{"formula": "amorphous In-Ga-Zn oxide (In:Ga:Zn = 4:1:1)", "case": "In atom (bonded to 6 O; 2.59 Å from the defect) at interstitial H (charge -1; as a hydroxyl; nearest metals In at 2.6 Å, In at 2.6 Å, Zn at 2.7 Å, In at 2.8 Å and In at 2.8 Å)", "xc": "DFT-r2SCAN", "remark": "such values missed their lab check, which had only other elements; a learned potential made the glass; metals trap two of the electrons, and in HSE06 such forms are almost never as stable as charge +1", "¹¹⁵In quadrupolar coupling constant C_Q [MHz]": 161, "EFG tensor asymmetry": 0.48}
{"formula": "gaseous Nb(acac)(OEt)4", "case": "from the crystal with space group P21/c, 4 formula units per primitive cell, hypothetical packing copied from the Ta analogue", "xc": "r2SCAN on an unrelaxed geometry taken from a crystal", "energy of the S = 1 state relative to the S = 0 state [kJ/mol]": 224}
{"formula": "a 3-atom Co cluster on bare TiN(111), ending in Ti", "case": "lowest form found, unreacted with the surface", "xc": "r2SCAN+rVV10", "remark": "this method missed its lab check; the slab's magnetism may be an artefact; its magnetic state differs between methods; the reference is hcp Co, though this method puts fcc lower", "energy per atom relative to the bulk metal [eV]": 0.44}
{"formula": "Si", "case": "Ti at an interstitial site (Ti(i)), charge +1, spin 3/2, about Td symmetry, nucleus: Ti with 10 Si at 2.47 to 2.77 Å, part of the defect and with the most spin", "xc": "r2SCAN on HSE06 geometries", "∫(ρ↑ − ρ↓) dV over the atom's Voronoi cell [electrons]": 1.467}
{"formula": "an isolated pair of neutral Zn atoms", "case": "lowest electronic state found, spin-unrestricted", "xc": "scalar-relativistic r2SCAN", "N_α − N_β at R = 1.3 Å": 2, "N_α − N_β at R = 1.4 Å": 2, "N_α − N_β at R = 1.5 Å": 0.00, "N_α − N_β at R = 1.6 Å": 0.00, "N_α − N_β at R = 1.8 Å": 0.00, "N_α − N_β at R = 2 Å": 0.00}
{"formula": "gaseous Re(OH)3", "case": "name: trihydroxorhenium", "xc": "ωB97M-V//ωB97X-D3(BJ)", "proportion of Re 5d character in the extra electron's orbital in the optimised anion structure [%]": 46, "proportion of Re 6s character in the extra electron's orbital in the optimised anion structure [%]": 45, "root-mean-square radius of the excess electron's orbital at the optimized anion geometry [angstrom]": 1.9}
{"formula": "dehydrated surface of amorphous SiO2 bearing strained, exposed Si centers and 1.4 free OH groups per square nanometer", "case": "reaction [C6H5N]H* + MoCl5 → [C6H5N]MoCl4* + HCl at a full inhibitor layer of aniline (bound by aniline → C6H6N* + H*; 1.4 per nm²), less one molecule per cell,, 1.45 nm² cell", "xc": "r2SCAN+rVV10", "remark": "one patch of a glass that a learned potential made; the slab has a lower form", "Bader partial charge on the reacting N atom in the transition-state structure [e]": -1.57, "Bader partial charge on the reacting H atom in the transition-state structure [e]": 0.41, "Bader partial charge on the reacting Mo atom in the transition-state structure [e]": 2.07, "Bader partial charge on the reacting Cl atom in the transition-state structure [e]": -0.50}
{"formula": "gaseous Mo(NtBu)Cl⁻", "case": "anion of: (tert-butylimido)chloromolybdenum", "xc": "ωB97M-V//ωB97X-D3(BJ)", "spin degeneracy of the electronic ground state": 3}
{"formula": "electron-impact fragmentation of SnH(NH2)3 gas into the positive ion SnH(NH2)2⁺ and the negative ion NH2⁻", "xc": "PBE0-D3(BJ)//ωB97X-D3(BJ)", "remark": "not checked against measurements", "E_th (thermochemical, 0 K) [eV]": 9.11}
{"formula": "gaseous ZrF3(thf)", "case": "name: trifluoro(tetrahydrofuran)zirconium", "xc": "ωB97M-V//ωB97X-D3(BJ)", "remark": "not checked against measurements", "AIE [eV]": 5.49}
{"formula": "gas-phase DEA reaction SbOF + e⁻ → SbO⁻ + F", "xc": "ωB97M-V//ωB97X-D3(BJ)", "remark": "not checked against measurements", "E_th (thermochemical, 0 K) [eV]": 3.14}
{"formula": "gas-phase reaction BiH2(tBu) → BiH + isobutane", "xc": "ωB97M(2)//PBE0-D3(BJ)", "remark": "not checked against measurements; the products need a change of spin", "Δ‡H at 298 K (one step) [kJ mol⁻¹]": 145.8}
{"formula": "*NH2N → *NHN + *H over Ru(10-11)", "xc": "r2SCAN+rVV10//rev-vdW-DF2", "remark": "not checked against measurements", "reaction energy with each species adsorbed separately [eV]": -0.82}
{"formula": "scission of SiClI* into SiI* and Cl* on the (011) face of PtSi terminated by Si (axes b < a < c)", "xc": "harmonic transition-state theory on optB88-vdW//rev-vdW-DF2", "remark": "the same calculation in rev-vdW-DF2 missed its lab check on barriers", "decadic logarithm of the forward rate coefficient in s⁻¹ at 200 °C": 8.3, "decadic logarithm of the forward rate coefficient in s⁻¹ at 300 °C": 9.1, "decadic logarithm of the forward rate coefficient in s⁻¹ at 400 °C": 9.6, "base-10 logarithm of the per-site reverse rate constant in s⁻¹ at 300 °C and unit coverages": 5.0}
{"formula": "isolated system of one neutral argon atom and one neutral zinc atom", "case": "lowest electronic state found, relative to the separate atoms", "xc": "scalar-relativistic Hartree-Fock", "remark": "not checked against measurements", "interaction potential at an internuclear distance of 3 Å [eV]": 0.296, "interaction potential at an internuclear distance of 3.25 Å [eV]": 0.166, "interaction potential at an internuclear distance of 3.5 Å [eV]": 0.092}
{"formula": "gaseous Ga(OH2)⁺", "case": "singlet, cation of: aquagallium", "xc": "ωB97X-D3(BJ)", "harmonic frequency 1 of 6 (lowest to highest) [cm-1]": 250, "harmonic frequency 2 of 6 (lowest to highest) [cm-1]": 325, "harmonic frequency 3 of 6 (lowest to highest) [cm-1]": 455, "harmonic frequency 4 of 6 (lowest to highest) [cm-1]": 1644, "harmonic frequency 5 of 6 (lowest to highest) [cm-1]": 3771, "harmonic frequency 6 of 6 (lowest to highest) [cm-1]": 3858}